| compound | space group | system | theory | remark | result |
|---|---|---|---|---|---|
| TiSn2O6 | P-421m | - | r²SCAN | - | density 6.10 g/cm³; energy above competing phases 31 meV/atom; cohesive energy 5.46 eV/atom |
| orthorhombic Ba2ZnSb2 | Ibam, no. 72 | - | r2SCAN+rVV10 | - | net magnetic moment 0.0 μB/atom |
| orthorhombic EuDyCuS3 | Pnma, no. 62 | (101) surface | r2SCAN+rVV10 | - | work function 3.9 eV |
| tetragonal CaPt4Si2 | P42/mnm, no. 136 | - | r²SCAN | - | phonon-limited resistivity at 300 K along the best direction in r2SCAN 17.96 μΩ cm |
| tetragonal SrCu9Zn2 | I41/amd, no. 141 | - | r²SCAN | - | width of the hyperbolic range of photon energy 0.00 eV; chroma C* 12; lightness L* 87; redness a* 6; yellowness b* 10; least plasma energy over polarisations 4.21 eV |
| orthorhombic CaCo2O4 | Pnma, no. 62 | (101) surface, treated as non-magnetic | r²SCAN | - | surface energy 2.1 J/m2 |
| tetragonal Y2Sc2Tl2O | I4/mmm, no. 139 | - | HSE06 | - | net magnetic moment 0.0 μB/atom |
| tetragonal In2SnSe | I-42d, no. 122 | - | Boltzmann equation in the hybrid HSE06 | without scattering by electrons, k-mesh untested | ratio of the best direction's lattice thermal conductivity to the worst's at 300 K by the Boltzmann equation in HSE06 1.08; lattice thermal conductivity in its worst direction at 300 K by the Boltzmann equation in HSE06 3.64 W/(m K); mean lattice thermal conductivity in HSE06 at 300 K 3.83 W/(m K) |
| monoclinic CuGe2As3 | Cc, no. 9 | - | PBEsol | - | formation energy 0.0 eV/atom |
| Zn2SnSiSb4 | I-4 | - | r²SCAN | - | density 5.39 g/cm³; energy above competing phases 29 meV/atom; cohesive energy 2.69 eV/atom |
| monoclinic SrMo2O4(AsO4)2 | P21/c, no. 14 | (010) surface | r²SCAN | - | ionization energy 8.0 eV |
| PdCu4 | Cmmm | - | Meep, on r2SCAN | - | wire-grid extinction ratio at 193 nm 11.1 dB; wire-grid transmittance at 193 nm 24 % |
| Zr4TaC4 | I4/m | - | r2SCAN+rVV10 | - | formation energy -0.9 eV/atom |
| triclinic Li5Fe3As2O10 | P1, no. 1 | - | HSE06, on the structure from r2SCAN+U, of the electrons alone, at long wavelengths | - | birefringence 0.102; refractive index 1.959 |
| rhombohedral Ni3Se2 | R32 | (21-31) surface, no spin | r²SCAN | - | surface energy 0.7 J/m2 |
| orthorhombic Sc2ZrCo | Pnma, no. 62 | - | r²SCAN | - | shear modulus 31 GPa; Young's modulus 83 GPa |
| luzonite-type Ga3AlAs4 | - | - | at 0 K, r2SCAN | - | largest clamped Pockels coefficient r 2.25 pm/V; clamped n³r in the best direction 77.6 pm/V; largest clamped n³r over the permittivity along the field 6.16 pm/V |
| cubic Ca3Rh4Ga4 | I-43m, no. 217 | - | r²SCAN | - | formation energy -0.7 eV/atom |
| rhombohedral NaCd4P3 | R-3m, no. 166 | - | r2SCAN's bands fitted to HSE06's (with spin-orbit coupling) | - | band gap of the bands used, in HSE06 with spin-orbit coupling 0.65 eV |
| orthorhombic Ti3V2Mn3 | Immm, no. 71 | - | r2SCAN+DMFT at 600 K with a fixed double counting, paramagnetic, from the conductivity under 0.5 eV | - | plasma energy of the conductivity under 0.5 eV by DMFT 4.98 eV |
| CuMg2InS4 | I-42m | - | r²SCAN | - | shear modulus 23 GPa; Young's modulus 62 GPa |
| monoclinic Sc3Zr2N4 | C2/m, no. 12 | - | PBEsol | - | resistivity at 300 K of a square wire 8 nm wide 53.9 μΩ cm |
| CrTaO4 | I41md | - | r²SCAN | - | density 7.56 g/cm³; energy above competing phases -18 meV/atom; cohesive energy 6.61 eV/atom |
| Cr3AlB4 | Pmmm | (001) surface | r²SCAN | - | surface energy 2.3 J/m2 |